Crystal; Case; Functional; Remark; Shortest nonbonded distance from adsorbate Ru to surface S [Å]; Largest change in Ru-O bond length on adsorption [Å]
RuO4 adsorbed on a free monolayer of MoS2, with one top S in 16 missing; coverage 0.72 per nm², intact; r2SCAN+rVV10; at best metastable, as a reacted form is lower in r2SCAN+rVV10; 3.68; 0.014